{"compound": "monoclinic gallium(III) oxide", "system": "C substitutional on O, O(3-fold) site, two fourfold-coordinated Ga neighbours, -1 charge state, 1 unpaired spin(s), no phonon scattering by free carriers, 1×10^20 defects per cm³, orientation-averaged", "method": "PBEsol (partly with r2SCAN force constants) + T-matrix and Boltzmann transport", "remark": "the same calculation in r2SCAN missed its lab check on dopants that give free carriers; the defect's scattering is probably a little low; leaves out scattering by the defect's spin or reorientation", "kL (T = 200 K) [W/m·K]": 26.0, "kL (T = 400 K) [W/m·K]": 11.7, "kL (T = 600 K) [W/m·K]": 7.62}
{"compound": "rutile stannic oxide", "system": "Mn substitutional on Sn, charge state 0, 3 unpaired spins, defect concentration 1e20 cm⁻³, isotropic average", "method": "r2SCAN + T-matrix and Boltzmann transport", "remark": "this method missed its lab check; leaves out scattering by the defect's spin or reorientation", "kL (T = 200 K) [W/m·K]": 64.4, "kL (T = 400 K) [W/m·K]": 29.8, "kL (T = 600 K) [W/m·K]": 19.4}
{"compound": "monoclinic hafnia", "space_group": "P2_1/c, monoclinic", "system": "Cu interstitial, charge state +1, free-carrier scattering neglected, defect concentration 1 × 10²⁰ cm⁻³, directionally averaged", "method": "PBEsol (partly with r2SCAN force constants) + T-matrix and Boltzmann transport", "remark": "the same calculation in r2SCAN missed its lab check on dopants that give free carriers; the defect's scattering is probably a little low; the host's anharmonic force constants fit less well than usual", "kL (T = 200 K) [W/m·K]": 17.5, "kL (T = 400 K) [W/m·K]": 8.59, "kL (T = 600 K) [W/m·K]": 5.91}
{"compound": "wurtzite InN", "space_group": "P63mc", "system": "vacancy on N's site, charge +1, no free-carrier scattering, 1e20 defects/cm³, averaged over directions", "method": "PBEsol (partly with r2SCAN force constants) + T-matrix and Boltzmann transport", "remark": "the same calculation in r2SCAN missed its lab check on dopants that give free carriers; the defect's scattering is probably a little low; the host's gap nearly or wholly closes in this functional; a lower structure may have been missed; this charge state may not be the stable one", "kL (T = 200 K) [W/m·K]": 51.9, "kL (T = 400 K) [W/m·K]": 31.1, "kL (T = 600 K) [W/m·K]": 22.8}
{"compound": "zinc telluride", "space_group": "F-43m, cubic", "system": "O substitutional on Te, neutral charge state, relaxed off-site O, defect density 1e20 cm^-3", "method": "PBEsol (partly with r2SCAN force constants) + T-matrix and Boltzmann transport", "remark": "the same calculation in r2SCAN missed its lab check", "kL (T = 200 K) [W/m·K]": 9.67, "kL (T = 400 K) [W/m·K]": 6.06, "kL (T = 600 K) [W/m·K]": 4.40}